Simulation summary

formula	space group	case	method	remark	result
Pt2NiZn	I4/mmm	(100) surface, 5.8 Å film	HSE	-	theoretical band gap 0.00 eV
trigonal Rh3Zn2Zr	P-3m1	(10-10) surface plane, 7.5 Å slab	PET-MAD-S 1.6 (machine-learned potential)	-	surface energy 2.15 J/m2
orthorhombic I2O4Pb3Te	Amm2	(010) surface plane, 8.6 Å slab	HSE	-	theoretical smallest direct gap 1.985 eV
tetragonal NbZn6Zr	P4/mmm	neutral V_Zr, 32 atoms per supercell, pure elements as reference	r²SCAN	-	formation energy 3.02 eV
hexagonal AuCl2K	P6_3/mmc	-	r²SCAN	-	volume 37.5 Å³/atom
trigonal CMoW	P-3m1	(10-10) surface plane, 7.9 Å slab	LDA	-	density of states within about 0.2 eV of the Fermi level 0.660 states/eV per atom
monoclinic V9W	P2_1/m	-	r²SCAN	-	volume 13.5 Å³/atom
tetragonal Cl3FrTl2	I4/mmm	(100) surface plane, 9.4 Å slab	r²SCAN+SOC	doubtful: it includes the strain energy of another functional's geometry	surface energy 0.13 J/m2